DFT results

Task: estimate the r2SCAN+rVV10 result for Ho2SnI2 in P-3m1, no. 164.
Answer: mass density 6.73 g/cm3 and E_compound − E_competing phases -11 meV/atom

Q: What does r²SCAN give for La2Fe2Te5 in Cmc21, no. 36?
A: The mass density is 6.63 g/cm3, the E_compound − E_competing phases is 74 meV/atom and the cohesive energy is 4.21 eV/atom.

Q: What does r²SCAN give for NbReSi in P-62m?
A: The mass density is 11.45 g/cm3, the E_compound − E_competing phases is 9 meV/atom, the cohesive energy is 6.78 eV/atom and the DOS at the Fermi level is 0.70 per eV per atom.

Task: estimate the r2SCAN+rVV10 result for Na3AlAs2 in Ibam.
Answer: mass density 2.88 g/cm3, E_compound − E_competing phases -40 meV/atom and cohesive energy 2.86 eV/atom
In the lab, it shows a density of 2.8 g/cm³ (orthorhombic, calculated from lattice parameters, X-ray).

Q: What does r²SCAN give for Ca2PdPt2 in Immm, no. 71?
A: The mass density is 9.19 g/cm3, the E_compound − E_competing phases is 3 meV/atom, the cohesive energy is 4.84 eV/atom and the DOS at the Fermi level is 0.36 per eV per atom.

Task: estimate the r2SCAN+rVV10 result for GeSeS in P21/c.
Answer: mass density 3.95 g/cm3, E_compound − E_competing phases 7 meV/atom and cohesive energy 3.62 eV/atom
Experimentally, GeSeS (β) has a density of 3.6 g/cm³ (after shock compression).

Task: estimate the r²SCAN result for ScAlO3 in R3c, no. 161.
Answer: mass density 4.09 g/cm3, E_compound − E_competing phases 55 meV/atom and cohesive energy 6.75 eV/atom
Measurements on ScAlO3 (perovskite, Pnma) find a density of 4.28 g/cm³.

Q: What does r²SCAN give for perovskite CaOsO3?
A: The mass density is 8.05 g/cm3, the E_compound − E_competing phases is 86 meV/atom, the cohesive energy is 5.71 eV/atom and the DOS at the Fermi level is 0.30 per eV per atom.